Calculated properties

When the (001) surface of pyrite PdN2 (Pa-3) (12.1 Å film) is calculated with BLYP, the work function φ is 4.01 eV.
When the (100) surface of tetragonal PtTa<sub>8</sub> (I4/mmm) (14.4 Å film) is calculated with GGA-PBEsol, the work function φ is 4.09 eV.
We ran DFT-LDA on the (111) surface of Pu3Ga (Pm-3m) (5.1 Å film) (remark: not the ground state) and found that its work function φ is 3.56 eV.
When the (010) surface of monoclinic BiSn<sub>2</sub>AgNi<sub>3</sub> (Cm) (10.4 Å film) is calculated with r2SCAN+rVV10, the work function φ is 4.53 eV.
When the (100) surface of SrPdZnGa2 (I-4m2) (4.4 Å film) is calculated with HISS, the work function φ is 3.34 eV.
We ran r2SCAN+SOC on the (0001) surface of rhombohedral W<sub>3</sub>Nb<sub>4</sub> (R-3m) (6.5 Å film) and found that its work function φ is 4.12 eV.
When the (101) surface of tetragonal SnBa<sub>4</sub>P (P4/mmm) (18.2 Å film) is calculated with r2SCAN+SOC, the work function φ is 1.69 eV.
We ran r²SCAN on the (001) surface of monoclinic Hf<sub>2</sub>MgS<sub>4</sub> (C2/m) (11.0 Å film) and found that its work function φ is 4.81 eV.
When the (110) surface of tetragonal AgPt<sub>2</sub>Mo (P4/mmm) (3.9 Å film) is calculated with HISS+SOC, the work function φ is 4.89 eV.
We ran DFT-LDA on the (100) surface of tetragonal GaZnCa<sub>6</sub> (I4/mmm) (10.5 Å film) and found that its work function φ is 2.87 eV.
When the (110) surface of tetragonal WTa<sub>5</sub> (P4/mmm) (9.2 Å film) is calculated with GGA-PBEsol, the work function φ is 4.83 eV.
When a (110) film of AgZnTe2 (about 9 Å thick, with Se for the outermost Te) is calculated with GGA-PBEsol (remark: doubtful: the cells may differ in a second way, such as a distortion that only some of them made, so their differences needn't come from the stated change), the work function φ is 5.36 eV.
We ran HSE on the (101) surface of tetragonal TaCaGe (P4/nmm) (10.8 Å film) and found that its work function φ is 2.35 eV.
We ran rev-vdW-DF2 on the (001) surface of V3SiC (Pnma) (22.2 Å film) and found that its work function φ is 4.46 eV.
When the (010) surface of orthorhombic VTi<sub>2</sub>Si<sub>2</sub>Ge (Cmmm) (12.8 Å film) is calculated with r2SCAN+rVV10, the work function φ is 3.89 eV.
We ran DFT-LDA on a (10-10)-cut slab of Sn<sub>2</sub>ZnHf<sub>6</sub> (about 13 Å thick (on the ordered crystal's own axes), with Pb for the outermost Sn) and found that its work function φ is 4.28 eV.
When the (101) surface of tetragonal SnGaPt<sub>4</sub> (P4/mmm) (10.2 Å film) is calculated with HSE, the work function φ is 5.04 eV.
We ran BEEF-vdW on the (101) surface of tetragonal Ir<sub>3</sub>VTi<sub>2</sub> (P4/mmm) (11.0 Å film) and found that its work function φ is 4.02 eV.
We ran TASK on the (010) surface of Ti2VSi3 (Amm2) (7.5 Å film) and found that its work function φ is 4.17 eV.
When the (100) surface of tetragonal Pd<sub>2</sub>YSi<sub>2</sub> (I4/mmm) (10.2 Å film) is calculated with r²SCAN, the work function φ is 4.34 eV.
We ran r²SCAN on the (11-20) surface of V3Mo2 (R-3m) (6.3 Å film) and found that its work function φ is 4.76 eV.
We ran HISS on the (100) surface of tetragonal Zn<sub>2</sub>Pt<sub>2</sub>La (I4/mmm) (4.0 Å film) and found that its work function φ is 3.74 eV.
When the (001) surface of tetragonal Sn<sub>2</sub>AuLi<sub>2</sub> (I4<sub>1</sub>/amd) (19.6 Å film) is calculated with BEEF-vdW, the work function φ is 4.00 eV.
When Sn substituting for Sb in a sheet of SbSe2 (1 in 12) is calculated with HSE (remark: doubtful: the step to a band edge, which was taken from another method's bands, may not hold here), the work function φ is 5.49 eV.
When a (0001)-cut slab of Zn<sub>3</sub>Ti (about 8 Å thick) is calculated with HISS, the work function φ is 3.90 eV.
When a (10-11) film of Ta5Nb2Ni6 (about 8 Å thick (on the ordered crystal's own axes), with Mo for the outermost Nb) is calculated with r²SCAN, the work function φ is 4.49 eV.
We ran DFT-LDA on the (010) surface of Y3Ni2Si2 (Immm) (8.1 Å film) and found that its work function φ is 3.42 eV.
When the (100) surface of tetragonal Pd<sub>7</sub>V (I4/mmm) (9.7 Å film) is calculated with r2SCAN+rVV10 (remark: doubtful), the work function φ is 4.91 eV.
We ran rVV10+SOC on a (111)-cut slab of V (about 8 Å thick) and found that its work function φ is 4.06 eV.
We ran r²SCAN on the (001) surface of orthorhombic In<sub>6</sub>Ti<sub>5</sub> (Immm) (19.8 Å film) and found that its work function φ is 3.96 eV.
We ran r²SCAN on a (110) film of Ti4AgZn (about 8 Å thick, with Cu for the outermost Ag) (remark: doubtful: the cells may be in different spin or electronic states, so their differences needn't come from the stated change) and found that its work function φ is 3.90 eV.
When the (001) surface of orthorhombic CoZr<sub>3</sub>Ge<sub>2</sub> (Pnma) (10.4 Å film) is calculated with DFT-LDA, the work function φ is 4.26 eV.